DFT results

According to TASK, interstitial H near the Si(001)/Si₄O₅N₂ interface (1.3 Å into the Si from interface 1, bonded to 1 N at charge +1, bonded to 1 Si at charge -1) (remark: one site in one model; a metastable level in HSE06; its rebonding leaves an atom further out short of a bond; the same calculation in HSE06 missed its lab check) has a transition level above valence band of Si (0/-1) of 0.29 eV.

According to r2SCAN meta-GGA, interstitial H near the interface of SiO2 on Si(110) (4.4 Å into the amorphous SiO2 from interface 1, bonded to 1 O at charge +1, bonded to 1 Si at charge -1) (remark: one site in one model; its rebonding leaves an atom further out short of a bond; its depth differs with its charge; the same calculation in HSE06 missed its lab check) has a transition level above valence band of Si (+1/-1) of 0.21 eV.

At the r2SCAN meta-GGA level, interstitial Si near the interface of HfO2/SiO2 on Si(001) (1.7 Å into the amorphous SiO2 from interface 2, the first interface of SiO2 with HfO2, bonded to 2 O at charge +2, bonded to 3 O + 1 Si at charge 0) (remark: one site in one model; one charge is only metastable; includes a wider rearrangement of the stack; not converged with the cell's size; the same calculation in HSE06 missed its lab check) shows a transition level above valence band of Si (+2/+1) of 0.92 eV.

According to HSE06 hybrid DFT, a Si vacancy near the interface of HfO2 on Si(001) (1.7 Å into the Si from interface 1, the upper (001) face of Si against HfO2, at a site bonded to 4 Si) (remark: one site in one model; one charge is only metastable; the defect moves or rebonds away from this site; includes a wider rearrangement of the stack; the carrier is trapped on other atoms nearby; this method missed its lab check) has a transition level above valence band of Si (-1/-2) of 1.26 eV, a transition level below conduction band of Si (-1/-2) of -0.14 eV and a transition level below conduction band of amorphous HfO2 (-1/-2) of 2.10 eV.

According to HSE06 hybrid DFT, V_N + O near the Si₃N₄/Si(001) interface (a-Si₃N₄ side of interface 1, d = 0.3 Å) (remark: one site in one model; one charge is only metastable; the defect moves or rebonds away from this site; includes a wider rearrangement of the stack; this method missed its lab check) has a transition level above valence band of Si (0/-1) of 2.26 eV.